Calculated properties

L12 NiFe3, pressurized to 3 GPa / PW91 / N(E) within ~0.2 eV of E_F: 1.269 states/eV per atom / avg. Fermi velocity v_F: 2.549 10⁵ m/s / spin polarization P close to the Fermi level: -44.67 % / maximum spin magnetic moment on a single atom: 2.561 μ_B
Zr2Sr2TeSe5 (space group No. 38) / DFT-PBEsol (remark: doubtful) / N(E) within ~0.2 eV of E_F: 0.220 states/eV per atom
SnGe9 (space group No. 160) / GFN1-xTB (tight binding) (remark: doubtful: the k-mesh, or the interpolation on it, may be too coarse) / N(E) within ~0.2 eV of E_F: 0.056 states/eV per atom
Cr2OSeI2 (space group No. 25), lattice fixed to that of Cr2OSI2 / DFT-PBEsol / N(E) within ~0.2 eV of E_F: 0.173 states/eV per atom / spin polarization P close to the Fermi level: 99.71 % / maximum spin magnetic moment on a single atom: 3.438 μ_B
AlFeLa2O6 (space group No. 148), under uniaxial strain of -4.5% in the [0001] direction / DFT-PBEsol / N(E) within ~0.2 eV of E_F: 0.496 states/eV per atom / spin polarization P close to the Fermi level: -100 % / maximum spin magnetic moment on a single atom: 0.878 μ_B / E(ε) − E(0): 20.96 meV per atom / uniaxial stress (+ tensile, − compressive): -13.70 GPa
Cd4Ag5Mg (space group No. 123), biaxial ε_∥ = -3%, (110) plane / DFT-PBEsol / N(E) within ~0.2 eV of E_F: 0.240 states/eV per atom / E(ε) − E(0): 20.99 meV per atom / average in-plane stress (tensile positive): -6.663 GPa
WNbS4 (space group No. 65) / DFT-PBEsol / N(E) within ~0.2 eV of E_F: 0.623 states/eV per atom
SnCuO2 (space group P4mm) / PBE+D3(BJ) / N(E) within ~0.2 eV of E_F: 0.379 states/eV per atom / avg. Fermi velocity v_F: 3.597 10⁵ m/s
δ-molybdenum monocarbide, pressurized to 3 GPa / DFT-PBEsol / N(E) within ~0.2 eV of E_F: 0.614 states/eV per atom / avg. Fermi velocity v_F: 5.997 10⁵ m/s / Voigt–Reuss–Hill shear modulus: 175.1 GPa / VRH Young's modulus: 453.9 GPa / single-crystal elastic constant C11: 757.3 GPa / single-crystal elastic constant C12: 178.5 GPa
purple plague (gold dialuminide) (space group No. 225), under uniaxial strain of -0.8% in the [001] direction / r2SCAN+D3(BJ) / N(E) within ~0.2 eV of E_F: 0.294 states/eV per atom / avg. Fermi velocity v_F: 11.24 10⁵ m/s
TaZrC2 (space group No. 166), under uniaxial strain of +2.4% in the [0001] direction / AM05 / N(E) within ~0.2 eV of E_F: 0.287 states/eV per atom / avg. Fermi velocity v_F: 7.250 10⁵ m/s
TaAsCl (space group No. 187) / PBE+D3(BJ) / N(E) within ~0.2 eV of E_F: 0.458 states/eV per atom